When a neutral Se vacancy in Sn3K4Se8 in Ccce is calculated with r2SCAN+rVV10, the total magnetic moment change ΔM upon vacancy formation is 0.00 μB.